Computed values

r2SCAN+rVV10 gives an N atom (in C4H13N2OTi; bonded to 2 C and Ti; one of 2 alike) of the adsorbed product of the step O-Ti(NMe2)3* + H2O → O-Ti(NMe2)2(OH)* + HNMe2 (earlier: Ti(NMe2)4 binds at O-H and loses NMe2 as HNMe2) on hydroxylated (0001) surface of hexagonal La2O3 with 10.0 OH groups per nm² (adsorbate coverage of 0.83 per nm²) (remark: one of several forms of this termination; the surface is metastable, as it has a lower form; the product may have lower forms) a d(N–C) of 1.44 angstrom, a d(N–Ti) of 1.97 angstrom and a z coordinate relative to the highest non-hydrogen atom of the slab without adsorbate of 2.6 angstrom.

r2SCAN+rVV10 gives an N atom (bonded to 2 C and Si; one of 2 alike) of intact adsorbed SiH(NMe2)3 on bare GaAs(110) surface (adsorbate coverage of 0.74 per nm²) a d(N–C) of 1.46 angstrom, a d(N–Si) of 1.70 angstrom and a z coordinate relative to the highest non-hydrogen atom of the slab without adsorbate of 3.2 angstrom.

r2SCAN+rVV10 predicts that an N atom (bonded to 2 C and Al) of intact adsorbed Al(NMe2)3 on surface-hydroxylated m-HfO2(-111) (2.3 OH_t and 2.3 OH_br per nm²) (adsorbate coverage of 0.76 per nm²) has a d(N–C) of 1.44 angstrom, a d(N–Al) of 1.83 angstrom and a z coordinate relative to the highest non-hydrogen atom of the slab without adsorbate of 2.6 angstrom.

r2SCAN+rVV10 predicts that an N atom (in C6H18N3Si; bonded to 2 C and Si; one of 3 alike) of the adsorbed product of the step N-H* + SiH(NMe2)3 → N-Si(NMe2)3* + H2 on β-Si3N4(0001) slab terminated by 6.0 NH2 and 6.0 NH per square nanometer of surface (adsorbate coverage of 0.67 per nm²) (remark: the product may have lower forms) has a d(N–C) of 1.45 angstrom, a d(N–Si) of 1.73 angstrom and a z coordinate relative to the highest non-hydrogen atom of the slab without adsorbate of 2.6 angstrom.